## A-type lanthanum oxide, pair made of zirconium at the lanthanum position and hafnium at the lanthanum position, charge +1, spin 1/2, about Cs symmetry, nucleus: La with 7 O at 2.39 to 2.65 Å, 4.0 Å from the atom with the most spin, mean of 2 alike
HSE06 results
remark: this charge is never the stable one; the isotropic part lacks core polarization
principal ¹³⁹La hyperfine value (smallest in size): 18.4 MHz
principal ¹³⁹La hyperfine value (middle in size): 19.3 MHz
principal ¹³⁹La hyperfine value (largest in size): 20.3 MHz